DFT results

## rhombohedral Mg₃Zn₄S₅Se₂ (space group R3m)
DFT-PBEsol results
static dielectric constant ε0: 8.4

## B4 MgSe, (10-10) biaxial strain, ε = -1.2%
evGW0@PBEsol results
theoretical smallest valence-to-conduction band gap at the same k-point: 4.277 eV
experiment: unstrained MgSe (zinc blende, F-43m): band gap = 4.05 eV (300 K)

## Cu2CdSiSe3Te (space group Cm)
hybrid DFT (HSE06) results
cell parameter a: 8.317 angstrom
cell length b: 8.247 angstrom
unit cell dimension c: 6.927 angstrom
mass density: 5.456 g cm⁻³
average distance from each atom to its closest neighbor: 2.410 angstrom
angle between the a and c axes of the conventional cell: 125.9 degrees

## tetragonal Pb₂SnSiAs₄ (space group I-4)
PET-OMAD-S (machine-learned potential) results
lowest optical phonon frequency at Γ (imaginary shown as negative): -34.46 cm-1

## trigonal In₃Ga₃Sb₄As₂ (space group P3m1)
hybrid DFT (HSE06) results
remark: doubtful: it includes the strain energy of another functional's geometry
E_f: -0.23 eV/atom

## triclinic AuInTe₂ (space group P1)
hybrid DFT (HSE06) results
theoretical band gap: 1.54 eV

## monoclinic Cs₂Na₂MgZnO₄ (space group C2)
DFT-PBEsol results
E_f: -1.57 eV/atom

## rhombohedral SrLaPS (space group R3m)
SevenNet-0 (machine-learned potential) results
E_f: -1.80 eV/atom